First-principles data

## otherwise H-passivated Si(001)-2×1 surface, reaction SiHCl* → Si* + HCl(g) (elimination from an adsorbed fragment; the group's Cl leaves with one of its own H atoms) bridging neighbouring atoms of two dimers in one row (Si and Si), 2.36 nm² cell
rev-vdW-DF2//r2SCAN+rVV10 results
remark: not checked against measurements; the reference surface relaxed to a lower form
energy barrier: 2.28 eV
Eb,rev referenced to the adsorbed products: 0.41 eV

## hydroxylated α-cristobalite SiO2(101) with 4.9 single silanols per nm², reaction O-H* + HfCp2Me2 → O-Hf(C5H5)2Me* + CH4 (first ligand exchange), 1.63 nm² cell
r2SCAN+rVV10 results
remark: this method missed its lab check on barriers
energy barrier measured from the adsorbed state: 0.34 eV
transition-state energy relative to the separated reactants: -0.40 eV
Eb,rev referenced to the adsorbed products: 2.35 eV
overall activation energy, largest rise from any state to a later one, with desorption included: 0.34 eV